Q: What does r2SCAN on HSE06 geometries give for the Hf_Zr-Nb_Zr complex in monoclinic zirconium oxide (P21/c, monoclinic) (charge -1, spin 1, about C1 symmetry, nucleus: Zr with 7 O at 2.07 to 2.26 Å, 3.43 Å from the atom with the most spin) (remark: not checked against measurements)?
A: The quadrupole coupling eQVzz/h of ⁹¹Zr is -20.8 MHz.

Task: estimate the r2SCAN on HSE06 geometries result for the point defect W_Hf in hafnium zirconate (Pc, monoclinic) (polar orthorhombic phase, Hf and Zr in alternate (001) planes, charge -1, spin 3/2, about C1 symmetry, nucleus: Zr with 7 O at 2.05 to 2.29 Å, 3.42 Å from the atom with the most spin) (remark: not checked against measurements).
Answer: quadrupole coupling eQVzz/h of ⁹¹Zr 17.4 MHz

Q: What does r2SCAN on HSE06 geometries give for the N_O-Vac_O complex in zircon (ZrSiO4) (charge 0, spin 1/2, about Cs symmetry, nucleus: Zr with 6 O at 2.07 to 2.27 Å and 1 N at 2.12 Å, 3.06 Å from the atom with the most spin) (remark: this charge is never the stable one)?
A: The quadrupole coupling eQVzz/h of ⁹¹Zr is -42.5 MHz and the net spin on the atom (in its Voronoi cell) is 0.044 electrons.